Computed values

CuAu-ordered Al0.5Ga0.5As; PBE; ρ: 4.335 g cm⁻³; mean NN distance: 2.482 Å; lattice parameter a: 4.059 Å; cell parameter along the c axis: 5.732 Å; average distance from the Al site to its 4 nearest neighbors: 2.479 Å
Ba4SrZr5O15 (Cmmm); HSE06@PBE; calculated E_g^dir: 5.176 eV
BiSbSe3, freestanding sheet, uniaxial strain of -2% parallel to the shortest primitive vector; LDA; calculated band-gap energy: 0.70 eV
Si (I-43m), +1.2% uniaxial strain along [001]; PBE; strain energy E_s: 1.225 meV atom⁻¹; axial stress under uniaxial loading (tensile positive): 1.506 GPa